| compound | space group | functional | remark | result |
|---|---|---|---|---|
| Mg₃HgZn₄Se₈ | P3m1 | PET-MAD-S 1.6 (machine-learned potential) | - | elastic stiffness coefficient c44 17.45 GPa; νH 0.323; aggregate compressional wave velocity VP 4.076 km/s; aggregate shear-wave velocity VS 2.083 km/s; Debye temperature from elastic constants 237.8 K |
| TaNi₂In | Fm3̄m | LDA | - | elastic stiffness coefficient c44 103.0 GPa; νH 0.366; aggregate compressional wave velocity VP 4.880 km/s; aggregate shear-wave velocity VS 2.246 km/s; Debye temperature from elastic constants 314.5 K |
| LuScSe2 | P4/mmm | PET-OMat-S (machine-learned potential) | - | elastic stiffness coefficient c44 5.09 GPa; νH 0.368; aggregate compressional wave velocity VP 3.816 km/s; aggregate shear-wave velocity VS 1.744 km/s; Debye temperature from elastic constants 210.2 K |
| Ti₄CN₂ | I4/mmm | PBEsol | - | elastic stiffness coefficient c44 137.0 GPa; νH 0.260; aggregate compressional wave velocity VP 9.100 km/s; aggregate shear-wave velocity VS 5.184 km/s; Debye temperature from elastic constants 776.9 K |
| Mg₃RhAl₃Si₂ | P6̄2m | PET-OMat-S (machine-learned potential) | - | elastic stiffness coefficient c44 44.00 GPa; νH 0.297; aggregate compressional wave velocity VP 6.353 km/s; aggregate shear-wave velocity VS 3.416 km/s; Debye temperature from elastic constants 439.8 K |
| Dy₂CuAu | Fm3̄m | HSE06 | - | elastic stiffness coefficient c44 42.51 GPa; largest single-site spin moment (m_max) 4.925 μB; νH 0.269; aggregate compressional wave velocity VP 3.537 km/s; aggregate shear-wave velocity VS 1.989 km/s; Debye temperature from elastic constants 233.8 K |
| ZrHfNbN₃ | P3m1 | MACE-MPA-0 (machine-learned potential) | - | elastic stiffness coefficient c44 150.3 GPa; νH 0.318; aggregate compressional wave velocity VP 6.665 km/s; aggregate shear-wave velocity VS 3.445 km/s; Debye temperature from elastic constants 506.7 K |
| Cd₄HgS₄Te | I4̄m2 | Stillinger-Weber (force field) | - | elastic stiffness coefficient c44 36.44 GPa; νH 0.273; aggregate compressional wave velocity VP 4.195 km/s; aggregate shear-wave velocity VS 2.343 km/s; Debye temperature from elastic constants 260.4 K |
| CaYPd₄In₂ | P6̄m2 | MACE-MPA-0 (machine-learned potential) | - | elastic stiffness coefficient c44 25.06 GPa; νH 0.293; aggregate compressional wave velocity VP 3.557 km/s; aggregate shear-wave velocity VS 1.926 km/s; Debye temperature from elastic constants 231.1 K |
| HgGa2SnAs4 | I-42m | PBEsol | - | elastic stiffness coefficient c44 41.47 GPa; νH 0.281; aggregate compressional wave velocity VP 4.066 km/s; aggregate shear-wave velocity VS 2.242 km/s; Debye temperature from elastic constants 253.5 K |
| TiVSi | P4/nmm | MACE-MPA-0 (machine-learned potential) | doubtful: the cell is unstable against strain in DFT | elastic stiffness coefficient c44 96.22 GPa; νH 0.330 |
| In6PAs3Sb2 | P3m1 | PBEsol | - | elastic stiffness coefficient c44 19.55 GPa; νH 0.305; estimated Vickers hardness (empirical correlation) 3.461 GPa; aggregate compressional wave velocity VP 3.848 km/s; aggregate shear-wave velocity VS 2.037 km/s; Debye temperature from elastic constants 218.7 K |